[PET-OMat-S (machine-learned potential)] ScTaRuFe (F-43m, no. 216): bulk modulus B0 = 182 GPa
[PET-MAD-S 1.6+D3(BJ) (machine-learned potential)] Cu2Ga6AsP3Te4 (Fmm2, no. 42): bulk modulus B0 = 64 GPa
[PET-MAD-S 1.6 (machine-learned potential)] Ta3Au2 (I4/mmm, no. 139): bulk modulus B0 = 181 GPa
[MACE-MPA-0 (machine-learned potential)] Ta4Mn6NiAu (P-3m1, no. 164): bulk modulus B0 = 222 GPa
[PET-OMat-S (machine-learned potential)] RuNi2Pt2Pd (I-4m2, no. 119): bulk modulus B0 = 216 GPa
[MACE-MPA-0 (machine-learned potential)] Mn6Fe3Co2Ni (Cm, no. 8): bulk modulus B0 = 183 GPa
[PBEsol] Nb2MoGe2 (P4/mbm, no. 127): bulk modulus B0 = 202 GPa
[PET-OMAD-S (machine-learned potential)] Mo5Pt4 (I4/mmm, no. 139): bulk modulus B0 = 285 GPa
[PBEsol] Zr12PdIn3 (P4/mmm, no. 123): bulk modulus B0 = 108 GPa
[HSE06] TaNbNi2Si2 (Pmn21, no. 31): bulk modulus B0 = 232 GPa
[MACE-MPA-0 (machine-learned potential)] HfTa2WC4 (P2/m, no. 10): bulk modulus B0 = 358 GPa
[PET-OMat-S (machine-learned potential)] Hf2AgZn2 (P4/mbm, no. 127): bulk modulus B0 = 108 GPa
[HSE06] MgSc2In (C2/m, no. 12): bulk modulus B0 = 63 GPa
[SevenNet-l3i5 (machine-learned potential)] Hf3TaNi2 (Fmm2, no. 42): bulk modulus B0 = 161 GPa
[GAM] NaAg3ZrSe2S2 (Cmm2, no. 35): bulk modulus B0 = 22 GPa
[PBEsol] Ba2CN2I2 (C2/m, no. 12): bulk modulus B0 = 30 GPa